Computed values

Mn<sub>2</sub>NaF<sub>6</sub> (P4<sub>2</sub>nm, No. 102) / r2SCAN+U / max. atomic moment: 4.12 Bohr magnetons / saturation magnetization: 0.00 T / energy of the lowest non-ferromagnetic order relative to the ferromagnetic state: -16.2 meV per magnetic atom
Cu<sub>6</sub>NaO<sub>8</sub> (Fm-3m, No. 225) / r²SCAN / max. atomic moment: 0.32 Bohr magnetons / saturation magnetization: 0.19 T / magnitude of the spin polarization at the Fermi level: 68 % / energy of the lowest non-ferromagnetic order relative to the ferromagnetic state: 5.3 meV per magnetic atom
Mo<sub>2</sub>Pb<sub>3</sub>F<sub>12</sub> (P-6, No. 174) / r²SCAN / max. atomic moment: 1.14 Bohr magnetons / saturation magnetization: 0.00 T / energy of the lowest non-ferromagnetic order relative to the ferromagnetic state: -203 meV per magnetic atom
NaMnZnSb2 (P3m1) / r²SCAN / max. atomic moment: 4.08 Bohr magnetons / saturation magnetization: 0.36 T / magnitude of the spin polarization at the Fermi level: 62 % / energy of the lowest non-ferromagnetic order relative to the ferromagnetic state: 12 meV per magnetic atom
vanadium(II) bromide (P-3m1, No. 164) / r2SCAN+rVV10 / max. atomic moment: 2.52 Bohr magnetons / saturation magnetization: 0.00 T / energy of the lowest non-ferromagnetic order relative to the ferromagnetic state: -35 meV per magnetic atom
FeLiRb<sub>2</sub>O<sub>4</sub> (C2, No. 5) / GGA-PBE / max. atomic moment: 1.93 Bohr magnetons / saturation magnetization: 0.00 T / energy of the lowest non-ferromagnetic order relative to the ferromagnetic state: -1 meV per magnetic atom
BeZr<sub>2</sub>SiSb<sub>2</sub> (P-4m2, No. 115) / r²SCAN (remark: the magnetic order is undecided) / max. atomic moment: 0.22 Bohr magnetons / saturation magnetization: 0.09 T / magnitude of the spin polarization at the Fermi level: 3 % / energy of the lowest non-ferromagnetic order relative to the ferromagnetic state: 1 meV per magnetic atom
Ba3YRu2O9 (P63/mmc) / r²SCAN / max. atomic moment: 1.36 Bohr magnetons / saturation magnetization: 0.00 T / energy of the lowest non-ferromagnetic order relative to the ferromagnetic state: -18 meV per magnetic atom
AlCuTi (Cmcm, No. 63) / r²SCAN / max. atomic moment: 0.96 Bohr magnetons / saturation magnetization: 0.35 T / magnitude of the spin polarization at the Fermi level: 12 % / energy of the lowest non-ferromagnetic order relative to the ferromagnetic state: 34 meV per magnetic atom
Tc<sub>2</sub>MnCaO<sub>6</sub> (P4<sub>2</sub>/nmc, No. 137) / r2SCAN+U / max. atomic moment: 4.13 Bohr magnetons / saturation magnetization: 0.00 T / energy of the lowest non-ferromagnetic order relative to the ferromagnetic state: -181 meV per magnetic atom
AlMnBO<sub>4</sub> (Pnma, No. 62) / r2SCAN+U / max. atomic moment: 4.21 Bohr magnetons / saturation magnetization: 0.00 T / energy of the lowest non-ferromagnetic order relative to the ferromagnetic state: -13 meV per magnetic atom
CrAgO<sub>4</sub> (C2/c, No. 15) / r2SCAN+U / max. atomic moment: 0.27 Bohr magnetons / saturation magnetization: 0.00 T / energy of the lowest non-ferromagnetic order relative to the ferromagnetic state: -17 meV per magnetic atom